Computed values

DFT (LDA) run on KLi₂BN₂ [I4/mmm], +0.5% (110) biaxial strain finished: calculated smallest direct gap = 3.841 eV
HSEsol run on rutile GeO₂, cell parameters taken from VO₂ finished: calculated smallest direct gap = 3.538 eV [experimental value: unstrained GeO2 (rutile, P42/mnm): band gap 4.6 eV]